First-principles data

We ran r²SCAN on Sb_Bi (site 1 of 2) in NaScBi2O6 (space group R3, rhombohedral) (1/8 substitution) and found that its calculated largest Eg near the Fermi energy is 1.237 eV and its calculated electronic gap between occupied and empty levels is 1.237 eV. We ran TM on a neutral Rb interstitial in RbScTe2 (space group P63/mmc) (32-atom cell) (remark: doubtful) and found that its net spin magnetic moment per cell is 0.269 Bohr magnetons and its maximum site-projected spin moment is 0.022 Bohr magnetons. When AgBGeO4 (space group I-4) is calculated with HSE, the calculated largest Eg near the Fermi energy is 3.595 eV and the calculated electronic gap between occupied and empty levels is 3.595 eV. We ran rVV10 on ThNAt (space group P4/nmm, tetragonal) and found that its atomic volume is 28 Å3/atom. When the (110) surface of CoPt5Ni4 (space group P4/mmm) (3.8 Å film) is calculated with AM05, the work function is 5.1 eV. We ran GGA-PBEsol on the (10-11) surface of Ti4In3 (space group P63/m) (7.8 Å film) and found that its work function is 4.0 eV. We ran HISS on the (100) face of TeO2 (tellurium dioxide) (space group Ima2, orthorhombic) (10.4 Å slab) (remark: doubtful: it includes the strain energy of another functional's geometry) and found that its surface energy σ is 0.4 J/m². When Si_Sn in AgBiSnS4 (space group Imma, orthorhombic) (1/4 substitution) is calculated with DD-r2SCANH, the calculated largest Eg near the Fermi energy is 0.922 eV and the calculated electronic gap between occupied and empty levels is 0.922 eV. We ran HSE on Sc substituting for Ti in ZrTi4 (space group C2/m) (1 in 24) and found that its ΔE_sub is 0.2 eV. When the MgScPtAu(110) surface (space group F-43m, cubic) (9.2 Å slab) is calculated with GGA-PBEsol, the work function is 3.9 eV. When LaFe3Ge2 (space group P63/mmc, hexagonal) is calculated with HSE, the electronic density of states near the Fermi level (within about 0.4 eV) is 0.413 states/eV per atom, the spin polarization near the Fermi level is -20.66 % and the maximum site-projected spin moment is 3.052 Bohr magnetons. We ran r2SCAN+D3(BJ) on Cd_Si in orthorhombic silicon diselenide (1/12 substitution) and found that its unit-cell edge length a is 5.695 Å, its b is 9.955 Å, its c lattice constant is 5.928 Å, its mean dopant-site bond length (CN = 4) is 2.629 Å and its volume change per atom is -0.106 %. When Li_V in Ta2VO6 (space group P42/mnm, tetragonal) (1/4 substitution) is calculated with r²SCAN (remark: not the ground state), the unit-cell edge length a is 4.746 Å, the c lattice constant is 9.122 Å, the mean dopant-site bond length (CN = 6) is 2.131 Å and the volume change per atom is -0.952 %. When Ba3Sc2Bi4 (space group C2/m, monoclinic) is calculated with GGA-PBEsol, the Debye temperature (elastic) is 140.6 K. We ran r²SCAN on Si_Sn in L12 Pt3Sn (space group Pm-3m, cubic) (1/8 substitution) and found that its electronic density of states near the Fermi level (within about 0.4 eV) is 0.331 states/eV per atom. We ran HSE on the CaMg5P4(11-20) surface (space group P-3m1, trigonal) (6.3 Å slab) and found that its electron affinity is 3.3 eV. When In_Ag (8-fold site) in Mg5Ag4Cu (space group P4/mmm, tetragonal) (1/16 substitution) is calculated with vdW-DF-cx, the electronic density of states near the Fermi level (within about 0.4 eV) is 0.281 states/eV per atom. When S_Br^0 in NaSO2Br (space group P21/m, monoclinic) (calculated in a cell of 30 atoms) is calculated with MS-B86bl, the net spin magnetic moment per cell is 0.999 Bohr magnetons and the maximum site-projected spin moment is 0.176 Bohr magnetons. We ran PET-OMat-S (machine-learned potential) on Fe5Pt4Ni (space group Pmmm, orthorhombic) and found that its atomic volume is 13 Å3/atom. When Va_Nb^0 (site 4 of 5) in Nb12Pd3In (space group Pmmm, orthorhombic) (calculated in a cell of 32 atoms) is calculated with HSE, the electronic density of states near the Fermi level (within about 0.4 eV) is 0.784 states/eV per atom. We ran r²SCAN on the NbWSi2C4(11-20) surface (space group P3m1, trigonal) (4.7 Å slab) and found that its surface energy σ is 2.1 J/m². When the (110) surface of Ti8Ta (space group I4/mmm) (18.4 Å film) is calculated with HSE, the work function is 3.9 eV. When the Sr4ZnIn(110) surface (space group P4/mmm, tetragonal) (8.4 Å slab) is calculated with SOGGA, the work function is 2.8 eV. We ran HSEsol on W2Rh3Zn (space group P4/mmm, tetragonal) and found that its calculated energy band gap is 0.0 eV. When Bi_Tc in SrTcO3 (space group C2/m, monoclinic) (1/6 substitution) is calculated with SevenNet-0 (machine-learned potential), the ΔE_sub is 1.3 eV. When the (110) surface of CoPt2Ni (space group Pmm2) (4.3 Å film) is calculated with HSE, the work function is 5.1 eV. We ran HSE on Lu substituting for Sc in ScCu2O4 (space group C2/c) (1 in 4) and found that its ΔE_sub is -0.3 eV. When a neutral Sc vacancy (5-fold site) in Sc10As3Se3 (space group P31m) (48-atom cell) is calculated with HSE03, the electronic density of states near the Fermi level (within about 0.4 eV) is 0.595 states/eV per atom. When MoCr4 (space group I4/m, tetragonal) is calculated with MACE-MPA-0 (machine-learned potential), the incompressibility is 249 GPa. When Ti2AgAl3 (space group R-3m, rhombohedral) is calculated with optB86b-vdW (remark: doubtful), the maximum site-projected spin moment is 0.175 Bohr magnetons. When the (001) surface of MnTiF6 (space group Fm-3m) (7.9 Å film) is calculated with HISS, the calculated energy band gap is 5.2 eV. When a slab model of the (110) surface of Mn2As (dimanganese arsenide) (roughly 8 Å in thickness, outermost Mn sites occupied by Co) is calculated with PBEsol+DMFT, the largest persistent d-electron local moment in the paramagnet is 2.297 Bohr magnetons and the largest instantaneous d-shell moment m_inst is 2.875 Bohr magnetons.